Calculated properties

DFT (r2SCAN) gives Hg2CdSTe2 [I-4m2] a GH of 12.54 GPa, a Hill-averaged Young's modulus of 34.43 GPa, a C11 of 70.10 GPa, a C12 of 27.28 GPa, a C13 of 39.36 GPa and a C33 of 53.71 GPa.

PBEsol+DMFT predicts that Ti5Mo3 [P4/mmm] (-2.25% uniaxial strain along [001]) has a largest paramagnetic-state d-shell local moment at long times of 0.181 Bohr magnetons, a largest instantaneous d-electron local moment of 1.763 Bohr magnetons and a QP mass enhancement of 1.170.